* Zr2InN MAX phase, (0001) facet, slab: large: RPBE Ead of H using RPBE -1.283 eV
* hexagonal Li2CaAu3 in P6_3/mmc: r²SCAN shear modulus μ 20 GPa, Young's modulus (Y) 53 GPa
* tetragonal Sr3LaV3O10 in P4/mmm: r²SCAN shear modulus μ 96 GPa, Young's modulus (Y) 245 GPa
* rhombohedral AsTe3 in R-3m: r²SCAN cell volume per atom 28.9 A^3/atom